Computed values

Zr7Se2S12 in P-3 by r²SCAN+rVV10 => elongation of the equilibrium shape 1, formation energy of a 5 nm particle -1.608 eV per atom
ordered Cd0.75Zn0.25Te in P3m1, interstitial H by the study of a defect (r²SCAN+rVV10, against HSE06's band edges) => defect's formation energy in mid-gap, under the growth that favours it 1.98 eV
ZnBeF4 (zinc beryllium fluoride) in P3121 by r²SCAN => density 3.29 g/cm³, energy above competing phases 77 meV/atom, cohesive energy 4.43 eV/atom
Ca4Sc7HfZr4AsS23 in P1 by r²SCAN => magnetic moment 0.00 μB per atom
K3Sr2Ca2Bi3F20 in Cmm2, (010) surface plane, different surface termination by r²SCAN (remark: may be polar) => surface energy 1.24 J/m²
SrPbSnTeSe2 in Cm, spin-restricted by r²SCAN+rVV10 => density 6.21 g/cm³, cohesive energy 3.80 eV/atom
CaLu2ZrS6 (calcium lutetium zirconium sulfide) in C2/m by r²SCAN => formation energy -2.20 eV per atom
Si3O3N2 in Cmc21, interstitial He by r²SCAN => binding energy of one added He atom -0.61 eV, volume that one added He atom takes up 1.6 Å³, change of the cell's net moment with one He atom added 0.00 μB
Tl4Au6Se5 (thallium gold selenide) in P31m by the study of doping limits (r²SCAN+rVV10, against HSE06's band edges) => n-type doping limit below the conduction-band bottom 0.23 eV
In2Ga13RhO24 (indium gallium rhodium oxide) in P1 by r²SCANh => volume 10.9 Å³ per atom
YFe2Si3 in P-3m1, dilute Ga solute by r²SCAN => heat of solution of Ga 0.30 eV, heat of solution of Ga at saturation 0.65 eV, change of volume by one atom of Ga 4.5 Å³, excess of the heat at saturation over that from the element 0.34 eV
BPSeS2 in P-1 by r²SCAN+rVV10 => volume 20.3 Å³ per atom